Computed values

reaction Al(N(CH3)2)3* → Al(N(CH3)2)2* + N(CH3)2* on Al-terminated θ-CuAl2(001) precovered with 3.8 N(CH3)2 per nm², cell cross-section 1.83 nm^2
functional: harmonic transition-state theory on r²SCAN+rVV10//rev-vdW-DF2
remark: the same calculation in rev-vdW-DF2 missed its lab check on clean surfaces' barriers; the surface itself rearranges; the layer rearranges into a higher form than its reference, and a lower one may exist; may be too fast, as any rise to the separated fragments isn't counted
log10 of the forward rate constant in s⁻¹ (200 °C): 6.0
log10 of the forward rate constant in s⁻¹ (300 °C): 7.2
log10 of the forward rate constant in s⁻¹ (400 °C): 8.0
log10 of the reaction probability per collision from the gas (300 °C, if the layer doesn't block it): -7.6

bond cleavage in adsorbed CH3NH2 yielding CH3NH* + H* on the Mo/Si termination of tetragonal MoSi2(110)
functional: harmonic transition-state theory on rev-vdW-DF2
remark: this method missed its lab check on barriers
log10 of the forward rate constant in s⁻¹ (200 °C): 0.0
log10 of the forward rate constant in s⁻¹ (300 °C): 2.3
log10 of the forward rate constant in s⁻¹ (400 °C): 3.9
log10 of the backward rate constant in s⁻¹ (300 °C, per site at unit coverages): 2.4
log10 of the reaction probability per collision from the gas (300 °C): -3.0

CH3C* → CH2C* + H* on Rh(100)
functional: harmonic transition-state theory on rev-vdW-DF2
remark: this method missed its lab check on barriers
log10 of the forward rate constant in s⁻¹ (200 °C): 6.2
log10 of the forward rate constant in s⁻¹ (300 °C): 7.3
log10 of the forward rate constant in s⁻¹ (400 °C): 8.1
log10 of the backward rate constant in s⁻¹ (300 °C, per site at unit coverages): 8.0

the reaction AlCl3* → AlCl2* + Cl* on Al-terminated Al3Ta(110) precovered with 5.7 I per nm², 1.4 nm² cell
functional: harmonic transition-state theory on optB88-vdW//rev-vdW-DF2
remark: the same calculation in rev-vdW-DF2 missed its lab check on clean surfaces' barriers; may be too fast, as any rise to the separated fragments isn't counted
log10 of the forward rate constant in s⁻¹ (200 °C): 5.6
log10 of the forward rate constant in s⁻¹ (300 °C): 6.8
log10 of the forward rate constant in s⁻¹ (400 °C): 7.6